First-principles data

According to DFT-r2SCAN, cubic VRhGa2 [Fm-3m] has a theoretical density of 8.68 g/cm3, a formation energy ΔE_cp relative to the most competing phases of 21 meV atom⁻¹, a cohesive energy (E_coh) of 4.45 eV atom⁻¹ and an electronic density of states at the Fermi level N(E_F) of 0.36 per eV per atom.